formula & system & theory & result \\
\hline
the second transition state in the aqueous cleavage of the Si-N bond of Si(NHSiH3)(OSiH3)(OH)-NHSiH3 (a cluster model of silicon oxynitride) by HF & 3 further explicit waters, etchant at 1 mol/L, associative path; at this point: Si-N breaks & B3LYP-D4/C-PCM & length of the Si–N bond to the leaving group 2.584 Å; modulus of the imaginary frequency ω$_i$ 110 1/cm \\
third transition state of OH⁻ attack on the silicon nitride model cluster SiF3-NHSi(OH)3 in aqueous solution (Si–N cleavage pathway) & 3 further explicit waters, etchant at 1 mol/L, associative path; at this point: 2 H transfers & B3LYP-D4/C-PCM & length of the Si–N bond to the leaving group 1.889 Å; modulus of the imaginary frequency ω$_i$ 1055 1/cm \\
fourth transition state in the aqueous cleavage of the Si-N bond of SiF3-NHSiH3 (a cluster model of silicon nitride) by OH⁻ with N(CH3)4⁺ & 3 further explicit waters, etchant at 1 mol/L, its parts already together, associative path; at this point: Si-N breaks & B3LYP-D4/C-PCM & length of the Si–N bond to the leaving group 2.285 Å; modulus of the imaginary frequency ω$_i$ 175 1/cm \\
first transition state in the aqueous cleavage of the Si-N bond of Si(OH)3-NHSiH3 (a cluster model of silicon nitride) by HO2⁻ (keeping its O-O bond) & 3 further explicit waters, etchant at 1 mol/L, associative path; at this point: Si-O forms & B3LYP-D4/C-PCM & length of the Si–N bond to the leaving group 1.735 Å; modulus of the imaginary frequency ω$_i$ 137 1/cm; forming Si–O bond distance 2.406 Å; angle of the bond being formed to the leaving-group bond 83 deg \\
first intermediate in the aqueous cleavage of the Si-N bond of Si(SiH3)(NH2)2-NHSiH3 (a cluster model of silicon-rich nitride) by F⁻ & 3 further explicit waters, etchant at 1 mol/L, associative path; at this point: adduct & B3LYP-D4/C-PCM & length of the Si–N bond to the leaving group 1.757 Å; Si–F bond distance (new bond) 1.823 Å; angle between the newly bound group and the leaving group at the reaction center 87 deg \\
fifth intermediate in the aqueous cleavage of the Si-N bond of SiF3-N(SiH3)2 (a cluster model of silicon nitride) by water (helped by F⁻) & 3 further explicit waters, etchant at 1 mol/L, associative path; at this point: adduct & B3LYP-D4/C-PCM & length of the Si–N bond to the leaving group 1.855 Å; Si–O bond distance (new bond) 1.643 Å; angle between the newly bound group and the leaving group at the reaction center 121 deg \\
first transition state in the aqueous cleavage of the Si-N bond of Si(NH2)3-NHSiH3 (a cluster model of silicon nitride) by water (helped by H2PO4⁻) & 3 further explicit waters, etchant at 1 mol/L, associative path; at this point: Si-O forms & B3LYP-D4/C-PCM & length of the Si–N bond to the leaving group 1.706 Å; modulus of the imaginary frequency ω$_i$ 105 1/cm; forming Si–O bond distance 2.314 Å; angle of the bond being formed to the leaving-group bond 86 deg \\
the first transition state in the aqueous cleavage of the Si-N bond of Si(OH)2F-NHSiH3 (a cluster model of silicon nitride) by F⁻ & 3 further explicit waters, etchant at 1 mol/L, associative path; at this point: Si-F forms & B3LYP-D4/C-PCM & length of the Si–N bond to the leaving group 1.708 Å; modulus of the imaginary frequency ω$_i$ 120 1/cm; forming Si–F bond distance 2.356 Å; angle of the bond being formed to the leaving-group bond 78 deg \\
the second transition state in the aqueous cleavage of the Si-N bond of Si(NH2)2-NH in the ring Si(NH2)2NH(SiH2NH)2 (a cluster model of silicon nitride) by HF & 3 further explicit waters, etchant at 1 mol/L, associative path; at this point: H transfer & B3LYP-D4/C-PCM & length of the Si–N bond to the leaving group 1.744 Å; modulus of the imaginary frequency ω$_i$ 226 1/cm \\
sixth transition state in the aqueous cleavage of the Si-N bond of Si(CH3)(NH2)2-NHSiH3 (a cluster model of SiCN) by HF & 3 further explicit waters, etchant at 1 mol/L, associative path; at this point: H transfer & B3LYP-D4/C-PCM & length of the Si–N bond to the leaving group 2.064 Å; modulus of the imaginary frequency ω$_i$ 1017 1/cm \\
fourth transition state in the aqueous cleavage of the Si-N bond of Si(NH2)3-NHSi(CH3)3 (a cluster model of SiCN) by water (helped by H3PO4) & 3 further explicit waters, etchant at 1 mol/L, associative path; at this point: Si-O forms & B3LYP-D4/C-PCM & length of the Si–N bond to the leaving group 1.703 Å; modulus of the imaginary frequency ω$_i$ 84 1/cm; forming Si–O bond distance 2.790 Å; angle of the bond being formed to the leaving-group bond 173 deg \\
intermediate 2 of the aqueous SiF3-NHSi(OH)3 + HF2⁻ reaction (silicon nitride cluster model, Si–N cleavage) & 3 further explicit waters, etchant at 1 mol/L, associative path; at this point: adduct & B3LYP-D4/C-PCM & length of the Si–N bond to the leaving group 1.913 Å \\
the third transition state in the aqueous cleavage of the Si-N bond of Si(NH2)F2-N(SiH3)2 (a cluster model of silicon nitride) by water (helped by H3PO4) & 3 further explicit waters, etchant at 1 mol/L, associative path; at this point: Si-O forms & B3LYP-D4/C-PCM & length of the Si–N bond to the leaving group 1.749 Å; modulus of the imaginary frequency ω$_i$ 86 1/cm; forming Si–O bond distance 2.826 Å; angle of the bond being formed to the leaving-group bond 81 deg \\
the second intermediate in the aqueous cleavage of the Si-N bond of SiF3-NHSi(OH)3 (a cluster model of silicon nitride) by HF & 3 further explicit waters, etchant at 1 mol/L, associative path; at this point: adduct & B3LYP-D4/C-PCM & length of the Si–N bond to the leaving group 1.935 Å \\
first transition state in the aqueous cleavage of the Si-N bond of Si(NHSiH3)2(OH)-NHSiH3 (a cluster model of silicon nitride) by HF2⁻ with NH4⁺ & 3 further explicit waters, etchant at 1 mol/L, its parts already together, associative path; at this point: Si-F forms & B3LYP-D4/C-PCM & length of the Si–N bond to the leaving group 1.841 Å; modulus of the imaginary frequency ω$_i$ 138 1/cm; forming Si–F bond distance 2.243 Å; angle of the bond being formed to the leaving-group bond 77 deg \\
first intermediate in the aqueous cleavage of the Si-N bond of Si(NH2)2-NH in the ring Si(NH2)2NH(SiH2NH) (a cluster model of silicon nitride) by acid hydrolysis with H3O⁺ & 3 further explicit waters, etchant at 1 mol/L, associative path; at this point: adduct & B3LYP-D4/C-PCM & length of the Si–N bond to the leaving group 1.843 Å; Si–O bond distance (new bond) 1.774 Å; angle between the newly bound group and the leaving group at the reaction center 94 deg \\
first transition structure for hydrolytic Si–N bond scission aided by H$_3$PO$_4$ in Si(NH$_2$)(OH)$_2$-N(SiH$_3$)$_2$ (a molecular model of silicon nitride) in aqueous medium & 3 further explicit waters, etchant at 1 mol/L, associative path; at this point: Si-O forms & B3LYP-D4/C-PCM & length of the Si–N bond to the leaving group 1.709 Å; modulus of the imaginary frequency ω$_i$ 108 1/cm; forming Si–O bond distance 2.449 Å; angle of the bond being formed to the leaving-group bond 88 deg \\
third intermediate in the aqueous cleavage of the Si-N bond of Si(OH)3-NH2 (a cluster model of silicon nitride) by NH2O⁻ & 3 further explicit waters, etchant at 1 mol/L, associative path; at this point: adduct & B3LYP-D4/C-PCM & length of the Si–N bond to the leaving group 2.034 Å \\
gas-phase reaction Si(CH3)3(NHSi(CH3)3) + SiF(OH)(OSiH3)2 → Si(CH3)3(OSiF(OSiH3)2) + Si(CH3)3(NH2) & second reactant: a molecular model of a silanol beside a fluoride; surface modeled: silica & ωB97X-D3(BJ) & reacting Si-N bond length in reactant 1 1.73 Å; Mayer bond order (MBO) of the reactive Si–N bond in the first reactant 1.08; reaction-centre Si charge in the first reactant by Hirshfeld partitioning 0.42 e; H–O bond length (reacting bond, second reactant) 0.96 Å; Mayer bond order (MBO) of the reactive H–O bond in the second reactant 0.93 \\
first TS along the Si-N cleavage path for attack of H$_2$SO$_4$ on the silicon nitride model cluster Si(NHSiH$_3$)$_3$-NH$_2$ (solvent: water) & 3 further explicit waters, etchant at 1 mol/L, its parts already together, associative path; at this point: Si-O forms and H transfer & B3LYP-D4/C-PCM & length of the Si–N bond to the leaving group 1.960 Å; modulus of the imaginary frequency ω$_i$ 390 1/cm; forming Si–O bond distance 2.047 Å; angle of the bond being formed to the leaving-group bond 174 deg \\
first activated complex in the rupture of the Si–N bond of Si(NH$_2$)$_2$(OH)–NHSiH$_3$ (a cluster mimicking silicon nitride) by OH⁻ in aqueous medium & 1 further explicit water, etchant at 1 mol/L, associative path; at this point: Si-O forms & B3LYP-D4/C-PCM & length of the Si–N bond to the leaving group 1.741 Å; modulus of the imaginary frequency ω$_i$ 181 1/cm; forming Si–O bond distance 2.413 Å; angle of the bond being formed to the leaving-group bond 80 deg \\
second transition structure along the aqueous pathway for H$_3$PO$_4$-facilitated Si–N scission by water in SiCN modeled as a Si(NH$_2$)$_3$-N(CH$_3$)SiH$_3$ cluster & 3 further explicit waters, etchant at 1 mol/L, associative path; at this point: 2 H transfers & B3LYP-D4/C-PCM & length of the Si–N bond to the leaving group 1.762 Å; modulus of the imaginary frequency ω$_i$ 636 1/cm \\
first intermediate in the aqueous cleavage of the Si-N bond of Si(NH2)2-NH in the ring Si(NH2)2NH(SiH2NH)2 (a cluster model of silicon nitride) by water & 3 further explicit waters, in pure water, associative path; at this point: adduct & B3LYP-D4/C-PCM & length of the Si–N bond to the leaving group 1.830 Å; Si–O bond distance (new bond) 1.706 Å; angle between the newly bound group and the leaving group at the reaction center 94 deg \\
the intermediate in the aqueous cleavage of the Si-N bond of Si(CH2SiH3)(OH)2-NHSiH3 (a cluster model of SiCN) by acid hydrolysis with H3O⁺ & 3 further explicit waters, etchant at 1 mol/L, associative path; at this point: adduct & B3LYP-D4/C-PCM & length of the Si–N bond to the leaving group 1.979 Å \\
intermediate (IM) on the aqueous-phase pathway for Si–N bond breaking by H$_3$PO$_4$ in the Si(OH)$_3$-N(CH$_3$)$_2$ cluster model of SiCN & 3 further explicit waters, etchant at 1 mol/L, associative path; at this point: adduct & B3LYP-D4/C-PCM & length of the Si–N bond to the leaving group 1.985 Å \\
third transition state in the aqueous cleavage of the Si-N bond of Si(NHSiH3)3-NH2 (a cluster model of silicon nitride) by F⁻ & 3 further explicit waters, etchant at 1 mol/L, associative path; at this point: Si-N breaks & B3LYP-D4/C-PCM & length of the Si–N bond to the leaving group 2.745 Å; modulus of the imaginary frequency ω$_i$ 99 1/cm \\
first activated complex in the rupture of the Si–N bond of Si(NH$_2$)$_2$F–NHSiH$_3$ (a cluster mimicking silicon nitride) by H$_2$F$_3$⁻ in aqueous medium & 3 further explicit waters, etchant at 1 mol/L, associative path; at this point: Si-F forms & B3LYP-D4/C-PCM & length of the Si–N bond to the leaving group 1.689 Å; modulus of the imaginary frequency ω$_i$ 78 1/cm; forming Si–F bond distance 2.859 Å; angle of the bond being formed to the leaving-group bond 77 deg \\
sixth transition state in the aqueous cleavage of the Si-N bond of Si(NH2)3-N(SiH3)2 (a cluster model of silicon nitride) by H3PO4 with H3O⁺ & 3 further explicit waters, etchant at 1 mol/L, its parts already together, associative path; at this point: Si-N breaks & B3LYP-D4/C-PCM & length of the Si–N bond to the leaving group 2.748 Å; modulus of the imaginary frequency ω$_i$ 102 1/cm \\
first transition structure for hydrolytic Si–N bond scission aided by HF in Si(NHSiH$_3$)$_2$F-NHSiH$_3$ (a molecular model of silicon nitride) in aqueous medium & 3 further explicit waters, etchant at 1 mol/L, associative path; at this point: Si-O forms & B3LYP-D4/C-PCM & length of the Si–N bond to the leaving group 1.709 Å; modulus of the imaginary frequency ω$_i$ 59 1/cm; forming Si–O bond distance 2.668 Å; angle of the bond being formed to the leaving-group bond 82 deg \\
third transition state in the aqueous cleavage of the Si-N bond of Si(OH)3-NH2 (a cluster model of silicon nitride) by F⁻ & 3 further explicit waters, etchant at 1 mol/L, associative path; at this point: H transfer & B3LYP-D4/C-PCM & length of the Si–N bond to the leaving group 2.002 Å; modulus of the imaginary frequency ω$_i$ 759 1/cm \\
transition state 2 of the aqueous Si(NH$_2$)$_3$-NHSi(NH$_2$)$_3$ + HF reaction (Si-N cleavage, silicon nitride cluster model) & 3 further explicit waters, etchant at 1 mol/L, associative path; at this point: H transfer & B3LYP-D4/C-PCM & length of the Si–N bond to the leaving group 1.835 Å; modulus of the imaginary frequency ω$_i$ 600 1/cm \\
first intermediate in the aqueous cleavage of the Si-N bond of Si(OSiH3)2(NH2)-NHSiH3 (a cluster model of silicon oxynitride) by HF & 3 further explicit waters, etchant at 1 mol/L, associative path; at this point: adduct & B3LYP-D4/C-PCM & length of the Si–N bond to the leaving group 1.718 Å; Si–F bond distance (new bond) 1.731 Å; angle between the newly bound group and the leaving group at the reaction center 90 deg \\